Simulation summary

Pd6AuSb [P-6m2], 121Sb Mössbauer spectrum by r2SCAN -> isomer shift against InSb (Sb) 0.98 mm/s, quadrupole coupling (Sb) 0.63 mm/s, field gradient Vzz (Sb) -1.44 ×10²¹ V/m², field gradient's asymmetry (Sb) 0.00
HfZrSbP [P63mc] by r2SCAN -> bulk modulus 124 GPa
NaTlCa2Cl6 [R3] by HSE06 -> calculated band gap 5.30 eV
NbZn2 [P6_3/mmc] by r2SCAN -> formation energy -0.23 eV/atom